formula & symmetry & method & DOS(E_F) (with SOC) [per eV per atom] & E_coh with spin-orbit coupling [eV atom⁻¹] \\
\hline
Zr2HfSc2 & Cmcm, No. 63 & r2SCAN & 1.42 & 4.97 \\